GGA-PBEsol predicts that FeCo2NiB2 [Cm] (+2% biaxial strain in the (010) plane) has a calculated band gap of 0.00 eV.

GGA-PBEsol gives trigonal CsTlSnF6 [P3m1] (remark: doubtful) an electron effective mass of 1.21 electron masses.

r²SCAN predicts that hcp Ru (-1% biaxial strain parallel to (0001)) has a density of states within about 0.2 eV of the Fermi level of 0.722 states/eV per atom and a mean Fermi velocity of 7.394 10⁵ m/s.

r²SCAN gives cubic Ba2ZrRuO6 [Fm-3m] (-3% biaxial strain parallel to (001)) a density of states within about 0.2 eV of the Fermi level of 0.255 states/eV per atom, a spin polarisation near the Fermi level of -100 % and a largest spin moment on one atom of 1.468 μB.